Calculated properties

With B3LYP-D4/C-PCM, we obtain for the intermediate in the aqueous cleavage of the Si-O bond of SiH2(OH)-OSiH3 (a cluster model of hydrogen silsesquioxane) by water (helped by H3PO4) (3 further explicit waters, etchant at 1 mol/L, associative path; at this point: adduct) a Si-O distance (bond to the leaving group) of 1.717 Å.
Calculations on the third transition state in the aqueous cleavage of the Si-O bond of SiF3-OSi(NH2)3 (a cluster model of silicon oxynitride) by OH⁻ (3 further explicit waters, etchant at 1 mol/L, associative path; at this point: Si-O forms) with B3LYP-D4/C-PCM yield a Si-O distance (bond to the leaving group) of 1.692 Å, a magnitude of the imaginary frequency of 69 cm-1, a Si-O distance (forming bond) of 2.837 Å and an angle between the forming bond and the bond to the leaving group of 84 degrees.
With B3LYP-D4/C-PCM, we obtain for the first transition state in the aqueous cleavage of the Si-O bond of Si(OSiH3)(CH3)2-OSiH3 (a cluster model of a low-k organosilicate) by acid hydrolysis with H3O⁺ (3 further explicit waters, etchant at 1 mol/L, associative path; at this point: Si-O forms and H transfer) a Si-O distance (bond to the leaving group) of 1.830 Å, a magnitude of the imaginary frequency of 157 cm-1, a Si-O distance (forming bond) of 2.273 Å and an angle between the forming bond and the bond to the leaving group of 173 degrees.
With B3LYP-D4/C-PCM, we obtain for the intermediate in the aqueous cleavage of the Si-O bond of Si(CH(CH3)2)(OH)2-OSiH3 (a cluster model of a low-k film or a silane's monolayer) by water (3 further explicit waters, in pure water, associative path; at this point: adduct) a Si-O distance (bond to the leaving group) of 1.772 Å.
Calculations on the fourth intermediate in the aqueous cleavage of the Si-O bond of SiF3-OB(OH)3⁻ (a cluster model of borosilicate glass) by water (helped by H3PO4) (3 further explicit waters, etchant at 1 mol/L, associative path; at this point: adduct) with B3LYP-D4/C-PCM yield a Si-O distance (bond to the leaving group) of 1.857 Å.
Calculations on the first intermediate in the aqueous cleavage of the Si-O bond of Si(OSi(OH)3)2F-OSi(OH)3 (a cluster model of SiO2) by HF2⁻ (3 further explicit waters, etchant at 1 mol/L, associative path; at this point: adduct) with B3LYP-D4/C-PCM yield a Si-O distance (bond to the leaving group) of 1.761 Å.
Calculations on the first intermediate in the aqueous cleavage of the Si-O bond of SiH2(SiH3)-OH (a cluster model of silicon) by HF (3 further explicit waters, etchant at 1 mol/L, associative path; at this point: adduct) with B3LYP-D4/C-PCM yield a Si-O distance (bond to the leaving group) of 1.889 Å, a Si-F distance (new bond) of 1.774 Å and an angle between the new bond and the bond to the leaving group of 176 degrees.
With ωB97X-D3(BJ), we obtain for gaseous SiOBr2 (name: dibromooxosilicon) a Si-O distance of 1.507 Å, a Si-Br distance (center to ligand) of 2.161 Å, a Br-Si-Br angle of 109 degrees and a Br-Si-O angle of 125 degrees.
With B3LYP-D4/C-PCM, we obtain for the third transition state in the aqueous cleavage of the Si-O bond of SiF3-OSi(OH)3 (a cluster model of SiO2) by F⁻ with NH4⁺ (3 further explicit waters, etchant at 1 mol/L, its parts already together, associative path; at this point: 2 H transfers) a Si-O distance (bond to the leaving group) of 1.802 Å and a magnitude of the imaginary frequency of 512 cm-1.
With B3LYP-D4/C-PCM, we obtain for the third transition state of the Si-O cleavage reaction in the aqueous etching of SiO2 by HF (modeled with the Si(OSiH3)3-OH cluster) (3 further explicit waters, etchant at 1 mol/L, associative path; at this point: Si-O breaks) a Si-O distance (bond to the leaving group) of 2.165 Å and a magnitude of the imaginary frequency of 73 cm-1.
Calculations on the TS1 structure on the aqueous-phase pathway for Si–O scission of Si(OH)3-OSi(OH)3 (a molecular model of SiO2) by the HF2⁻ anion (1 further explicit water, etchant at 1 mol/L, associative path; at this point: Si-F forms) with B3LYP-D4/C-PCM yield a Si-O distance (bond to the leaving group) of 1.664 Å, a magnitude of the imaginary frequency of 133 cm-1, a Si-F distance (forming bond) of 2.192 Å and an angle between the forming bond and the bond to the leaving group of 180 degrees.
With B3LYP-D4/C-PCM, we obtain for aqueous Si(OSiH3)2(OH)-OH (before any attack on the bond shown by the dash) a Si-O distance (bond to the leaving group) of 1.636 Å.
With B3LYP-D4/C-PCM, we obtain for the first transition state for NH3-assisted hydrolysis of the Si–O bond in Si(OH)3-OSi(OH)3 (SiO2 cluster model) in aqueous solution (3 further explicit waters, etchant at 1 mol/L, associative path; at this point: Si-O forms and H transfer) a Si-O distance (bond to the leaving group) of 1.643 Å, a magnitude of the imaginary frequency of 398 cm-1, a Si-O distance (forming bond) of 2.072 Å and an angle between the forming bond and the bond to the leaving group of 83 degrees.
With B3LYP-D4/C-PCM, we obtain for the first transition state in the aqueous cleavage of the Si-O bond of Si(CH3)2(OH)-OSi(OH)3 (a cluster model of a low-k organosilicate) by water (3 further explicit waters, in pure water, associative path; at this point: Si-O forms and 2 H transfers) a Si-O distance (bond to the leaving group) of 1.842 Å, a magnitude of the imaginary frequency of 769 cm-1, a Si-O distance (forming bond) of 1.889 Å and an angle between the forming bond and the bond to the leaving group of 172 degrees.
Calculations on the second transition state in the aqueous cleavage of the Si-O bond of Si(OSi(OH)3)F2-OSi(OH)3 (a cluster model of SiO2) by OH⁻ (3 further explicit waters, etchant at 1 mol/L, associative path; at this point: Si-O breaks) with B3LYP-D4/C-PCM yield a Si-O distance (bond to the leaving group) of 2.338 Å and a magnitude of the imaginary frequency of 137 cm-1.
Calculations on the first intermediate in the aqueous cleavage of the Si-O bond of Si(OH)3-OAl(OH)3⁻ (a cluster model of a silicate of Al) by acid hydrolysis with H3O⁺ (3 further explicit waters, etchant at 1 mol/L, associative path; at this point: adduct) with B3LYP-D4/C-PCM yield a Si-O distance (bond to the leaving group) of 1.779 Å.
With ωB97X-D3(BJ), we obtain for gaseous Si(O)Me (name: methyloxosilicon) a Si-O distance of 1.524 Å, a Si-C distance of 1.894 Å and a C-Si-O angle of 121 degrees.
Calculations on the second transition state in the aqueous cleavage of the Si-O bond of Si(CH3)(OH)2-OSiH3 (a cluster model of a low-k organosilicate) by H2SO4 (3 further explicit waters, etchant at 1 mol/L, its parts already together, associative path; at this point: Si-O breaks and H transfer) with B3LYP-D4/C-PCM yield a Si-O distance (bond to the leaving group) of 1.864 Å and a magnitude of the imaginary frequency of 523 cm-1.
Calculations on the third transition state in the aqueous cleavage of the Si-O bond of Si(OSiH3)(OH)2-OSiH3 (a cluster model of SiO2) by HF with H3O⁺ (3 further explicit waters, etchant at 1 mol/L, its parts already together, associative path; at this point: H transfer) with B3LYP-D4/C-PCM yield a Si-O distance (bond to the leaving group) of 1.824 Å and a magnitude of the imaginary frequency of 433 cm-1.
Calculations on the second transition state in the aqueous cleavage of the Si-O bond of Si(OSiH3)3-OH (a cluster model of SiO2) by two HF (3 further explicit waters, etchant at 1 mol/L, its parts already together, associative path; at this point: 2 H transfers) with B3LYP-D4/C-PCM yield a Si-O distance (bond to the leaving group) of 1.696 Å and a magnitude of the imaginary frequency of 183 cm-1.
With B3LYP-D4/C-PCM, we obtain for the intermediate in the aqueous cleavage of the Si-O bond of Si(OSiH3)2(CH3)-OSiH3 (a cluster model of a low-k organosilicate) by OH⁻ with N(CH3)4⁺ (3 further explicit waters, etchant at 1 mol/L, its parts already together, associative path; at this point: adduct) a Si-O distance (bond to the leaving group) of 1.697 Å.
With B3LYP-D4/C-PCM, we obtain for the second transition state in the aqueous cleavage of the Si-O bond of Si(OH)2-O in the ring Si(OH)2O(SiH2O)4 (a cluster model of SiO2) by water (helped by H3PO4) (3 further explicit waters, etchant at 1 mol/L, associative path; at this point: H transfer) a Si-O distance (bond to the leaving group) of 1.831 Å and a magnitude of the imaginary frequency of 420 cm-1.
With B3LYP-D4/C-PCM, we obtain for the Si(OH)F2-OSiH3 cluster model of SiO2 in the second intermediate state of silicon–oxygen bond scission by HF2⁻ in water (2 further explicit waters, etchant at 1 mol/L, associative path; at this point: adduct) a Si-O distance (bond to the leaving group) of 1.738 Å.
Calculations on the second transition state in the aqueous cleavage of the Si-O bond of Si(OH)2-O in the ring Si(OH)2O(SiH2O)2 (a cluster model of strained SiO2) by F⁻ (3 further explicit waters, etchant at 1 mol/L, associative path; at this point: Si-O breaks) with B3LYP-D4/C-PCM yield a Si-O distance (bond to the leaving group) of 2.271 Å and a magnitude of the imaginary frequency of 202 cm-1.
With B3LYP-D4/C-PCM, we obtain for the second intermediate in the aqueous cleavage of the Si-O bond of Si(OSiH3)2(OH)-OSiH3 (a cluster model of SiO2) by H3PO4 with H3O⁺ (3 further explicit waters, etchant at 1 mol/L, its parts already together, associative path; at this point: adduct) a Si-O distance (bond to the leaving group) of 1.631 Å.
Calculations on the second intermediate in the aqueous cleavage of the Si-O bond of Si(OH)2-O in the ring Si(OH)2O(Si(OH)2O)3 (a cluster model of SiO2) by acid hydrolysis with H3O⁺ (3 further explicit waters, etchant at 1 mol/L, associative path; at this point: adduct) with B3LYP-D4/C-PCM yield a Si-O distance (bond to the leaving group) of 1.921 Å.
Calculations on the third intermediate in the aqueous cleavage of the Si-O bond of SiF3-OSi(OH)3 (a cluster model of SiO2) by two HF (3 further explicit waters, etchant at 1 mol/L, its parts already together, associative path; at this point: adduct) with B3LYP-D4/C-PCM yield a Si-O distance (bond to the leaving group) of 1.952 Å.
Calculations on the second transition state in the aqueous cleavage of the Si-O bond of Si(CH3)3-OSi(CH3)2(OSi(CH3)3) by OH⁻ (3 further explicit waters, etchant at 1 mol/L, associative path; at this point: Si-O breaks) with B3LYP-D4/C-PCM yield a Si-O distance (bond to the leaving group) of 2.394 Å and a magnitude of the imaginary frequency of 102 cm-1.
With ωB97X-D3(BJ), we obtain for gaseous SiF3O (name: trifluorosiloxy radical) a Si-O distance of 1.656 Å, a Si-F distance (center to ligand) of 1.571 Å, a smallest F-Si-F angle of 107 degrees, a largest F-Si-F angle of 110 degrees, a smallest F-Si-O angle of 106 degrees and a largest F-Si-O angle of 111 degrees.
Calculations on the first intermediate in the aqueous cleavage of the Si-O bond of Si(NH2)2(OH)-OSiH3 (a cluster model of silicon oxynitride) by HF (3 further explicit waters, etchant at 1 mol/L, associative path; at this point: adduct) with B3LYP-D4/C-PCM yield a Si-O distance (bond to the leaving group) of 1.664 Å.
With B3LYP-D4/C-PCM, we obtain for the second transition state in the aqueous cleavage of the Si-O bond of Si(OH)-O at a bridgehead of the cage Si(OSiH2O)3SiH (a cluster model of SiO2) by water (3 further explicit waters, in pure water, associative path; at this point: Si-O breaks and 3 H transfers) a Si-O distance (bond to the leaving group) of 1.832 Å and a magnitude of the imaginary frequency of 562 cm-1.
With B3LYP-D4/C-PCM, we obtain for the first transition state in the aqueous cleavage of the Si-O bond of Si(OH)2(O⁻)-OSiH3 (a cluster model of SiO2 in an alkali) by acid hydrolysis with H3O⁺ (3 further explicit waters, etchant at 1 mol/L, associative path; at this point: Si-O forms) a Si-O distance (bond to the leaving group) of 1.673 Å, a magnitude of the imaginary frequency of 106 cm-1, a Si-O distance (forming bond) of 2.219 Å and an angle between the forming bond and the bond to the leaving group of 178 degrees.